Simulation summary

substitutional zinc (Zn_Hf) near the interface in an amorphous HfO$_{2}$-on-In$_{3}$GaZn$_{2}$O$_{8}$ stack, both layers amorphous, 1.7 Å from interface 2 in a-HfO$_{2}$, coordinated by 6 O / DFT-r2SCAN (remark: one site in one model; involves a charge at which the stack's own anions bond to each other; not converged with the cell's size; the same calculation in HSE06 missed its lab check) / thermodynamic charge-state transition energy (0/-2) measured from the valence band top of amorphous In$_{3}$GaZn$_{2}$O$_{8}$: 0.72 eV